{"formula": "cubic intermetallic Y₂FeGa₆", "sg": "No. 225", "xc": "PBEsol", "E_f [eV/atom]": -0.56}
{"formula": "trigonal Zn₄Ge₄TeSe₃", "sg": "No. 156", "xc": "PBEsol", "E_f [eV/atom]": -0.02}
{"formula": "monoclinic BaSiS₃", "sg": "No. 12", "xc": "MACE-MPA-0 (machine-learned potential)", "E_f [eV/atom]": -1.33}
{"formula": "tetragonal intermetallic V₂MoAl", "sg": "No. 131", "xc": "PBEsol", "E_f [eV/atom]": -0.17}
{"formula": "rhombohedral intermetallic SrCaSn₆", "sg": "No. 166", "xc": "N12", "remark": "doubtful: it includes the strain energy of another functional's geometry", "E_f [eV/atom]": -0.43}
{"formula": "monoclinic hafnium tin sulfide Hf₄SnS₁₀", "sg": "No. 12", "case": "freestanding sheet, 1 layer", "xc": "rev-vdW-DF2", "E_f [eV/atom]": -1.39}
{"formula": "tetragonal intermetallic RhPt₃", "sg": "No. 139", "xc": "r2SCAN+SOC", "remark": "doubtful: it includes the strain energy of another functional's geometry", "E_f [eV/atom]": -0.02}
{"formula": "orthorhombic Bi₃AsSe₃O₄", "sg": "No. 38", "xc": "r2SCAN+rVV10", "remark": "doubtful: it includes the strain energy of another functional's geometry", "E_f [eV/atom]": -0.87}
{"formula": "BaSrCa2Sn2", "sg": "Pmn21", "xc": "HSE06", "E_f [eV/atom]": -0.75}
{"formula": "Sc2VAsO8", "sg": "I-4m2", "xc": "TPSS", "E_f [eV/atom]": -2.57}
{"formula": "tetragonal intermetallic Nb₃IrPt₂", "sg": "No. 123", "xc": "HSE06", "remark": "doubtful: it includes the strain energy of another functional's geometry", "E_f [eV/atom]": -0.75}
{"formula": "La4Sc4Ge4CN", "sg": "Cmmm", "xc": "PBEsol", "E_f [eV/atom]": -1.06}
{"formula": "tetragonal intermetallic Ir₃CuZn₄", "sg": "No. 139", "xc": "PBEsol", "E_f [eV/atom]": -0.14}
{"formula": "cubic yttrium iridium germanide Y₄Ir₇Ge₆", "sg": "No. 229", "xc": "HSE06", "E_f [eV/atom]": -1.05}
{"formula": "monoclinic Y₅LaC₃Se₃", "sg": "No. 8", "xc": "PBEsol", "E_f [eV/atom]": -1.18}
{"formula": "Pd9Sn2Bi", "sg": "P4/mmm", "xc": "PBEsol", "E_f [eV/atom]": -0.45}
{"formula": "monoclinic ruthenium cobalt nickel silicide Ru₂Co₂NiSi₁₀", "sg": "No. 12", "xc": "rMS-RPBEl", "remark": "doubtful: it includes the strain energy of another functional's geometry", "E_f [eV/atom]": -0.36}
{"formula": "monoclinic scandium sulfide Sc₅S₆", "sg": "No. 12", "xc": "vdW-DF3-opt2", "remark": "doubtful: it includes the strain energy of another functional's geometry", "E_f [eV/atom]": -2.18}
{"formula": "monoclinic titanium niobium silicide TiNbSi₄", "sg": "No. 12", "xc": "MACE-MPA-0 (machine-learned potential)", "E_f [eV/atom]": -0.51}
{"formula": "monoclinic mercury zinc cadmium sulfide HgZn₂CdS₄", "sg": "No. 6", "xc": "WC", "E_f [eV/atom]": -0.70}
{"formula": "PdPtCuAl", "sg": "Fmmm", "xc": "r2SCAN+SOC", "E_f [eV/atom]": -0.67}
{"formula": "monoclinic Zr₄BTe₄", "sg": "No. 12", "xc": "HSE06", "remark": "doubtful: it includes the strain energy of another functional's geometry", "E_f [eV/atom]": -1.07}
{"formula": "tetragonal Zn₂Mg₂S₃Se", "sg": "No. 123", "xc": "r²SCAN", "E_f [eV/atom]": -1.11}
{"formula": "CrRu2Zn", "sg": "P4/mmm", "xc": "AM05", "remark": "doubtful: it includes the strain energy of another functional's geometry", "E_f [eV/atom]": 0.04}